Simulation summary

crystal, space group, case, functional, computed band gap [eV]
Rh5Pt3, No. 123, -, HSEsol, 0.0
Ca6NiSb2, No. 189, "(10-10) surface plane, 21.4 Å thick film", MS-PBEl, 0.0
Si2CSn, No. 42, "(100) surface plane, 5.5 Å thick film", DFT (PBEsol), 0.2
Y6C2NTe3, -, "(010) film, about 11 Å thick ({11-20} on the underlying hexagonal axes), with Se for the outermost Te", DFT (r2SCAN), 0.0